Simulation summary

At the r2SCAN+D4 level, a sheet of InS (C2/m) (3 layers) shows an electron affinity χ of 3.74 eV. According to DFT (PBE), SnPbRb2Cl6 (#83) (remark: doubtful: it includes the strain energy of another functional's geometry) has a ΔEf of -1.49 eV/atom.